Mn2PrSi2(105) slab (I4/mmm) by r2SCAN => surface energy σ 1.44 J/m^2